With optB88-vdW//rev-vdW-DF2, we obtain for the reaction CH3C(CH2)CH2* → tmm* + H* on N-terminated ε-TaN(10-11) (tmm: trimethylenemethane) (remark: not checked against measurements) a reaction energy at infinite separation of the adsorbed species of -0.86 eV. With HSE06, we obtain for the complex formed by C at the O position and a H interstitial defect in ferroelectric orthorhombic hafnia (in its lowest form at each charge) (remark: not checked against measurements) a relaxation volume (charge state -3, electron reservoir at the VBM) of 12.1 Å^3, a relaxation volume of the defect with charge -3, electron chemical potential at the CBM of 7.9 Å^3, a dE_f/dε_∥ ((001) biaxial strain, tension positive, charge state -3, EF = E_VBM) of -151 meV/% and a linear coefficient of E_f(ε) for uniaxial stress in the [100] direction, ε > 0 in tension, charge state -3, εF at the VBM of 17 meV/%. With ωB97X-D3(BJ), we obtain for gaseous SbF2⁻ (singlet, anion of: antimony difluoride) a stockholder (Hirshfeld) charge on Sb of -0.28 e and a Hirshfeld charge on each F atom of -0.36 e. Calculations on the gas-phase ligand exchange ZrF4 + AlH(CH3)2 → ZrHF3 + Al(CH3)2F with collision-limit rate theory on PW6B95-D3(BJ)//ωB97X-D3(BJ) (remark: not checked against measurements; no saddle was found, and the real rate may be far lower; the pair may be trapped as a complex) yield a log10 k∞ at 100 °C (upper limit, k∞ in cm³ molecule⁻¹ s⁻¹) of -12.1, a log10 k∞ at 200 °C (upper limit, k∞ in cm³ molecule⁻¹ s⁻¹) of -11.4, a log10 k∞ at 300 °C (upper limit, k∞ in cm³ molecule⁻¹ s⁻¹) of -10.9 and a log10 k∞ at 400 °C (upper limit, k∞ in cm³ molecule⁻¹ s⁻¹) of -10.5. Calculations on Au at the Ge position in zinc-blende GeSi (ordered model, charge -1, no free-carrier scattering, 1e20 defects/cm³) with r2SCAN + T-matrix and Boltzmann transport (remark: this method missed its lab check on dopants that give free carriers; rough, as its electronic state depends on the k-points; the real, disordered material conducts heat much less well; sensitive to a small gap between the defect's levels) yield an average phonon-defect scattering rate at 0.5 THz of 0.21 ns⁻¹, an average phonon-defect scattering rate at 1 THz of 6.2 ns⁻¹, an average phonon-defect scattering rate at 1.5 THz of 170 ns⁻¹, an average phonon-defect scattering rate at 2 THz of 280 ns⁻¹, an average phonon-defect scattering rate at 3 THz of 100 ns⁻¹ and an average phonon-defect scattering rate at 4 THz of 80 ns⁻¹. Calculations on the bcc Mo(110) / 9 atomic planes of O-terminated monoclinic MoO2(010) / bcc Mo(110) junction (listed from the bottom up, matched at 12:3:12 surface cells, strained by up to 2.8%, each crystal's close-packed rows turned from the last one's by 12° then 12°) with PBEsol + Landauer transport (remark: the same calculation in r2SCAN missed its lab check on sharp joins of pure metals; an idealized interface; a layer is distorted or partly rebuilt; its magnetic state is unsure; a lower structure may exist) yield a Sharvin-corrected specific resistance of 3.63 fΩ m², a mean electron reflectivity of 81.6 % and a conductance per area from the Landauer formula of 0.2245 ×10¹⁵ S/m². Calculations on MoF6/α-Al2O3(0001) (clean surface) (coverage 0.73 per nm², intact) with HSE06-D3//r2SCAN+rVV10 (remark: not checked against measurements; partly dissociated, with a bond stretched by over 18%; at best metastable, as a reacted form is lower in r2SCAN+rVV10; a bond of the surface opens) yield an adsorption energy E_ads (negative = exothermic) of -2.11 eV. Calculations on an In atom (bonded to 6 O; 2.21 Å from the defect) at an O vacancy (charge +2; the missing O was bonded to 4 In and 1 Ga; nearest metals Ga at 2.2 Å, In at 2.2 Å, In at 2.4 Å, In at 2.5 Å and In at 2.6 Å) in amorphous oxide of In and Ga in the atomic ratio 3:1 with HSE06 on r2SCAN geometries (remark: such values missed their lab check, which had only other elements; a learned potential made the glass; includes a lasting rearrangement of the glass) yield a ¹¹⁵In C_Q of -240 MHz. With HSE06, we obtain for the complex formed by N at the O position and a missing O atom in B4 zinc oxide (charge 0, spin 1/2, about Cs symmetry, nucleus: O with 4 Zn at 1.97 to 1.99 Å, 3.78 Å from the atom with the most spin) (remark: this charge is never the stable one) a spin-up minus spin-down p occupation in the atom's PAW sphere of 0.020 electrons. Calculations on an O vacancy in amorphous In-Ga-Zn oxide (In:Ga:Zn = 2:1:3) (Fermi level at the conduction band minimum, against ½O2) with r²SCAN (remark: a learned potential made the glass; not checked against measurements) yield a σEf at the most stable site, over samples, q = +2 of 0.26 eV and a σEf at the most stable site, over samples, q = 0 of 0.19 eV. Calculations on Cr at the In position in cubic indium(III) oxide (on the In site with 6 O neighbours at a mean 2.19 Å, net spin 1 μB at charge +2 and 2 μB at charge +1) with HSE06 yield a generalised configuration coordinate offset ΔQ between the +2 and +1 charge states of 2.76 amu^½ Å and a largest atomic displacement between the +2 and +1 charge states of 0.24 Å. With RPBE + Boltzmann transport with electron-phonon scattering, we obtain for LiNi2Si (No. 225) (remark: the same calculation in r2SCAN missed its lab check on Hall coefficients for a constant mean free path) an ordinary Hall coefficient R0 in the weak-field limit at 295 K (negative for electron-like carriers) of 0.710 ×10⁻¹⁰ m³/C and a phonon-limited μH(295 K) of 10 cm² V⁻¹ s⁻¹. Calculations on free-standing monolayer 1T-SnSe2 with dielectric-dependent range-separated hybrid r2SCAN (remark: such values missed their lab check) yield an EV relative to E_vac of -7.05 eV. With transition-state theory on RPBE//r2SCAN+rVV10, we obtain for the etch step *AlCl + *Cl → AlCl2(g) (the Al is an adatom, and takes Cl from the terrace) on Al(111) bearing 0.9 terrace Cl per nm² (1.10 nm² cell) (remark: not checked against measurements; the products lie above the transition state; the saddle may be that of another motion) a log10 of the rate constant of the barrier-crossing step at 25 °C, with k in s⁻¹ of 11.3, a log10 of the rate constant of the barrier-crossing step at 250 °C, with k in s⁻¹ of 11.8 and a log10 of the rate constant of the barrier-crossing step at 600 °C, with k in s⁻¹ of 12.0. With ωB97X-D3(BJ), we obtain for gaseous ZrCl(OEt)⁺ (doublet, cation of: chloro(ethoxo)zirconium) a ZPVE of 1.961 eV. With r²SCAN, we obtain for the Si vacancy defect on the MnP-type RhSi(101) surface terminated by both Rh and Si atoms (top atoms shifted to the lowest form found in the cut's own cell) (remark: this method missed its lab check on pure metals' adatoms; a lower path may exist; uses lower magnetic states in which it wasn't relaxed) a migration barrier perpendicular to [010] of 2.74 eV and an activation energy for diffusion perpendicular to [010] (formation + migration), stoichiometric crystal at 300 °C of 3.62 eV. With LDA, we obtain for few-layer MoS2 (N = 3) with an AbA-BcB-CaC stacking pattern (sites lettered from the bottom, anions in capitals, doped by two symmetric gates, carriers at 300 K, atoms held fixed) (remark: not checked against measurements; rough if the carriers fill a light pocket) an EF relative to the VBM (ps = 3×10¹³ cm⁻²) of -92 meV, an EF relative to the VBM (ps = 1×10¹³ cm⁻²) of -20 meV, an EF relative to the VBM (ps = 0.3×10¹³ cm⁻²) of 23 meV, a Fermi level relative to the conduction band minimum at an electron density of 0.3×10¹³ cm⁻² of -71 meV, a Fermi level relative to the conduction band minimum at an electron density of 1×10¹³ cm⁻² of -38 meV and a Fermi level relative to the conduction band minimum at an electron density of 3×10¹³ cm⁻² of -4 meV. Calculations on Ir(acac)2 adsorbed on Al/Ir-terminated IrAl(110) (acac: acetylacetonate) with rev-vdW-DF2 yield a q_ads (Bader) of -2.00 e, a change in work function due to adsorption of one adsorbate per 1.79 nm² of -0.74 eV and an upper end of the adsorbate's harmonic vibrational spectrum of 3052 1/cm. With B2GP-PLYP-D3(BJ)//ωB97X-D3(BJ), we obtain for the gas-phase dissociative ionization e⁻ + W(C6H6)(CO)3 → W(C6H6)(CO)2 + CO⁺ + 2 e⁻ (remark: not checked against measurements) a thermochemical threshold at 0 K of 16.75 eV. Calculations on the reaction HfCp(NMe2)3 → Hf(C5H5)(NMe2)2* + NMe2* (HfCp(NMe2)3 = (cyclopentadienyl)tris(dimethylamido)hafnium) at a full inhibitor layer of ethanethiol (bound by EtSH → C2H5S* + ½ H2; 6.1 per nm²), less one molecule per cell, on bare Cu(111) (1.48 nm² cell) with optB88-vdW//r2SCAN+rVV10 (remark: not checked against measurements; a surface atom is drawn up, over an unknown barrier; from a constrained structure, not a true saddle) yield an apparent barrier (transition state vs. separated reactants) of 1.61 eV, an activation barrier relative to the adsorbed state of 2.59 eV and an inhibitor-induced shift in transition-state energy (inhibited minus uninhibited surface, each at its best site) of 2.00 eV. With r2SCAN-D4//ωB97X-D3(BJ), we obtain for the gas-phase dissociative electron attachment e⁻ + TeCl(NEtMe) → Te(NEtMe) + Cl⁻ (remark: not checked against measurements) a thermochemical threshold at 0 K of -0.84 eV. Calculations on an O atom (neighbours Ga at 1.90 Å (which has 5 O), In at 2.03 Å (4 O), In at 2.04 Å (5 O)) in amorphous oxide of In and Ga in the atomic ratio 2:1 (defect-free, quenched sample 1) with r2SCAN ΔSCF (remark: not checked against measurements; a learned potential made the glass) yield an EB(O 1s) − ⟨EB(O 1s, defect-free film)⟩ of -0.04 eV. Calculations on an O atom (bonded to 2 Ga and 1 Zn; 3.52 Å from the defect) at interstitial H (charge +1; as a hydroxyl; nearest metals Zn at 2.2 Å, Zn at 2.5 Å, Zn at 2.5 Å, In at 2.7 Å and Zn at 3.1 Å) in a-InGaZnO (In:Ga:Zn = 1:1:2) with HSE06 on r2SCAN geometries (remark: such values missed their lab check; a learned potential made the glass) yield a ¹⁷O C_Q of 4.66 MHz. With PBE0-D3(BJ)/SMD//B3LYP-D4 with 12 explicit outer waters, we obtain for the reaction [Zn(H2O)6]²⁺ + HPO4²⁻ ⇌ [Zn(HPO4)(H2O)5] + H2O in aqueous solution (ligand, in any protonation state: phosphate) (remark: the same calculation in ωB97M-V/SMD missed its lab check; the method's mean absolute error on like measurements is 2.2 log units) a log10 of the association constant at 25 °C of 6.0. With rev-vdW-DF2//r2SCAN+rVV10, we obtain for the reaction Hf(NMe2)4 → C8H23HfN4* + H* (by C-H scission; Hf(NMe2)4 = tetrakis(dimethylamido)hafnium) at a full inhibitor layer of 1,2,4-triazole (bound by triazole → C2H3N3*; 2.7 per nm²), less one molecule per cell, on pristine W(110) (1.48 nm² cell) (remark: not checked against measurements) an apparent barrier (transition state vs. separated reactants) of -0.81 eV, an activation barrier relative to the adsorbed state of 0.83 eV, an inhibitor-induced shift in transition-state energy (inhibited minus uninhibited surface, each at its best site) of 2.23 eV and an adsorbed-product state energy with respect to the isolated reactants of -2.16 eV. Calculations on an Al interstitial in Al5W (No. 182) with RPBE (remark: not checked against measurements) yield an effective formation energy at 300 °C and exact stoichiometry of 4.32 eV. With PBE0-D3(BJ) on r2SCAN+rVV10 geometries, we obtain for the reaction B-N + H2 → B-H + H-N of one molecule with one B-N bond in threefold-coordinated (sp²) amorphous BN (at one 1.48 Å bond picked for a low transition state, with the attacked B bonded to 3 N, and the leaving N to 3 B at angles of 102° and 143° to the bond) (remark: the glass is a bond-switching model; the highest of 3 saddles; the H passes by way of another atom) a calculated Γ-point band gap of the cell at the transition state of 4.13 eV. Calculations on the Ar + Ag system (two neutral atoms in free space) (lowest electronic state found, relative to the separate atoms) with scalar-relativistic PBE0 (remark: not checked against measurements) yield an interatomic potential at 2 Å of 2.292 eV, an interatomic potential at 2.2 Å of 1.129 eV, an interatomic potential at 2.4 Å of 0.583 eV, an interatomic potential at 2.6 Å of 0.311 eV, an interatomic potential at 2.8 Å of 0.169 eV and an interatomic potential at 3 Å of 0.092 eV. With B2GP-PLYP-D3(BJ)//ωB97X-D3(BJ), we obtain for the gas-phase dissociative ionization e⁻ + SnMe3(SiH3) → SnMe2(SiH3) + CH3⁺ + 2 e⁻ (remark: not checked against measurements) a thermochemical threshold at 0 K of 12.61 eV. With r2SCAN with half a core hole, we obtain for an O atom (neighbours In at 2.02 Å (which has 5 O), In at 2.05 Å (5 O), In at 2.17 Å (5 O); 2.24 Å from the defect) at an O vacancy (charge +2; the missing O was bonded to 3 In; nearest metals In at 2.3 Å, In at 2.6 Å, In at 2.7 Å, Ga at 2.8 Å and Ga at 3.1 Å) in a-InGaZnO4 obtained at a quenching rate of 3 K ps⁻¹ (remark: such values missed their lab check; a learned potential made the glass) a shift in the O K-edge absorption threshold with respect to the same atom without the defect of -0.16 eV and an O K-edge XAS spectral centroid relative to that of the same atom in the absence of the defect of -0.09 eV. Calculations on Ge on Hf's site in HfZrO4 (Pc) (polar orthorhombic phase, Hf and Zr in alternate (001) planes, charge +1, spin 1/2, about C1 symmetry, nucleus: O with 2 Hf at 2.01 to 2.24 Å and 1 Zr at 2.15 Å, 2.76 Å from the atom with the most spin) with DD-PBE0 on HSE06 geometries yield a ¹⁷O Fermi contact term of -7.42 MHz, a ¹⁷O dipolar hyperfine coupling T (A∥ = a_iso + 2T) of -7.85 MHz, a ¹⁷O quadrupolar coupling constant CQ of 1.64 MHz and a ∫(ρ↑ − ρ↓) dV over the atom's Voronoi cell of 0.044 electrons. With r2SCAN+rVV10, we obtain for the β-Si3N4(0001) surface bearing 6.0 OH and 6.0 NH per nm², with adsorbed NF3 (coverage 0.67 per nm², intact) (remark: the surface is metastable, as it has a lower form) a shortest nonbonded N···O distance between adsorbate N and surface O of 3.03 Å and a largest Δr(F–N) upon adsorption of -0.002 Å.